Crystal, Space group, Case, Method, Remark, Result
ordered PdIn₀.₇₅Al₀.₂₅, P4/mmm, -, r2SCAN, -, lattice constant a 3.138 Å; length of lattice vector c 13.51 Å
InAl₂P₂Sb, Cm, "Se substitutional on P (next to 2 Al and 2 In), 12.5% Se", r2SCAN, -, "lattice constant a 13.57 Å; b lattice parameter 4.209 Å; length of lattice vector c 5.831 Å; doped-site bond distance d_avg, averaged over the 4 nearest neighbours 2.634 Å; change in average atomic volume 1.483 %"
YCu4In, F-43m, "Al substituting for In, 1 in 4", r2SCAN, -, "lattice constant a 7.151 Å; doped-site bond distance d_avg, averaged over the 16 nearest neighbours 2.971 Å; change in average atomic volume -1.185 %"
wurtzite-stannite MgCu₂SiS₄, -, "Fe substitutional on Mg, 1 in 4", r2SCAN, -, "lattice constant a 7.502 Å; b lattice parameter 6.392 Å; length of lattice vector c 6.154 Å; doped-site bond distance d_avg, averaged over the 4 nearest neighbours 2.353 Å; change in average atomic volume -1.018 %"
HfZrPtSe₆, P3m1, -, r²SCAN+rVV10, -, lattice constant a 3.745 Å; length of lattice vector c 17.87 Å
Pd₉NiSn₂, P4/mmm, "Cd substitutional on Pd (site 2 of 4), 2.78% Cd", PBEsol, -, "lattice constant a 3.934 Å; length of lattice vector c 11.72 Å; doped-site bond distance d_avg, averaged over the 12 nearest neighbours 2.841 Å"
fergusonite GdNbO₄, -, "Br substitutional on O (3-fold site), 1 in 16", PBEsol, -, lattice constant a 7.218 Å; b lattice parameter 11.35 Å; length of lattice vector c 5.182 Å; avg. dopant–NN distance 2.520 Å; change in average atomic volume 6.350 %
ordered TiSi₀.₅Ge₀.₅, Pmmm, -, r2SCAN, -, lattice constant a 3.649 Å; b lattice parameter 3.766 Å; length of lattice vector c 4.448 Å
NiAgCu₂, P4/mmm, -, r2SCAN, -, lattice constant a 2.730 Å; length of lattice vector c 6.774 Å
YZnSbO, P4/nmm, -, r2SCAN, -, lattice constant a 4.070 Å; length of lattice vector c 9.434 Å
ordered Sn₀.₂Ge₀.₄Si₀.₄, P-1, "Al substitutional on Sn, 1 in 6", r2SCAN, -, "lattice constant a 4.039 Å; b lattice parameter 5.734 Å; length of lattice vector c 10.71 Å; doped-site bond distance d_avg, averaged over the 4 nearest neighbours 2.495 Å; change in average atomic volume -1.217 %"
trirutile Ta₂VO₆, -, "Hf substitutional on vanadium, 1 in 4", r2SCAN, not the ground state, "lattice constant a 4.779 Å; length of lattice vector c 9.163 Å; doped-site bond distance d_avg, averaged over the 6 nearest neighbours 2.084 Å; change in average atomic volume 0.893 %"
ZnCN₂, I-42d, "Ga substitutional on Zn, 1 in 12", HSE06, -, "lattice constant a 8.914 Å; length of lattice vector c 5.395 Å; doped-site bond distance d_avg, averaged over the 4 nearest neighbours 2.105 Å; change in average atomic volume -0.292 %"
Ta₄AlC₃ MAX phase, -, "P substitutional on C (site 2 of 2), 16.7% P", r2SCAN, -, "lattice constant a 3.131 Å; length of lattice vector c 25.12 Å; doped-site bond distance d_avg, averaged over the 6 nearest neighbours 2.562 Å; change in average atomic volume 4.335 %"
Zr2Ti3RuN6, C2/m, "C substituting for N (site 1 of 2), 4.17% C", r2SCAN, -, lattice constant a 5.344 Å; b lattice parameter 9.267 Å; length of lattice vector c 5.384 Å; change in average atomic volume 0.261 %
CaPdAs, Amm2, -, r2SCAN, "doubtful: the k-mesh, or the interpolation on it, may be too coarse", lattice constant a 4.118 Å
NbRu₂Al, Fm-3m, "Pb substitutional on Ru, 1 in 16", r2SCAN, -, "lattice constant a 6.206 Å; doped-site bond distance d_avg, averaged over the 8 nearest neighbours 2.794 Å; change in average atomic volume 2.465 %"
CdCN₂, R-3m, "Sr substitutional on Cd, 1 in 13", r2SCAN, -, "lattice constant a 3.575 Å; length of lattice vector c 14.60 Å; doped-site bond distance d_avg, averaged over the 6 nearest neighbours 2.564 Å; change in average atomic volume 1.880 %"
LaRu2Zn2C, P4/mmm, "B substituting for C, 1 in 4", r2SCAN, -, "lattice constant a 4.140 Å; length of lattice vector c 5.598 Å; doped-site bond distance d_avg, averaged over the 4 nearest neighbours 2.126 Å; change in average atomic volume 0.920 %"
Cs5AuO2Se, P4/mmm, "Pb substituting for Au, 1 in 4", r2SCAN, -, "lattice constant a 5.926 Å; length of lattice vector c 9.675 Å; doped-site bond distance d_avg, averaged over the 2 nearest neighbours 2.143 Å; change in average atomic volume 0.632 %"
Fe₇Ni, I4/mmm, "Au substitutional on Fe (site 2 of 3), 1 in 28", PBEsol, -, "lattice constant a 3.977 Å; length of lattice vector c 11.42 Å; doped-site bond distance d_avg, averaged over the 8 nearest neighbours 2.548 Å; change in average atomic volume 2.676 %"
chalcopyrite CuGaSe₂, -, "vanadium substitutional on Cu, 1 in 10", r2SCAN, -, "lattice constant a 5.656 Å; length of lattice vector c 11.06 Å; doped-site bond distance d_avg, averaged over the 4 nearest neighbours 2.515 Å; change in average atomic volume 1.352 %"
zinc-blende ZnO, -, "H substitutional on O, 1 in 16", r2SCAN, -, "lattice constant a 4.570 Å; doped-site bond distance d_avg, averaged over the 4 nearest neighbours 2.021 Å; change in average atomic volume 0.489 %"
La₃Au₈Al₃, P-1, -, r2SCAN, -, lattice constant a 4.605 Å; b lattice parameter 8.686 Å; length of lattice vector c 8.758 Å